Computed values

ωB97M-V/SMD//B3LYP-D4 gives the first transition state of Zr-O bond breaking in the aqueous etching of ZrO2 by HF (modeled with the Zr(OH)3-OZr(OH)3 cluster) (no further explicit waters, etchant at 1 mol/L, a path on which the metal first binds the new group; at this point: Zr-F forms and H transfer) a Wiberg bond order between the central Zr and the leaving O of 0.84, an IAO charge on the central Zr atom of 1.81 e, a leaving-oxygen IAO charge of -0.83 e and a Wiberg bond index (WBI) for the incipient Zr–F bond of 0.05.
ωB97M-V/SMD//B3LYP-D4 gives the second intermediate in the aqueous cleavage of the Zr-O bond of Zr(OSiH3)2(OH)-OSiH3 (a cluster model of a silicate of Zr) by H2O2 (keeping its O-O bond) (3 further explicit waters, etchant at 1 mol/L, a path on which the metal first binds the new group; at this point: with the bond whole and a new group other than water on the metal) a Wiberg bond order between the central Zr and the leaving O of 0.72, an IAO charge on the central Zr atom of 1.72 e and a leaving-oxygen IAO charge of -0.94 e.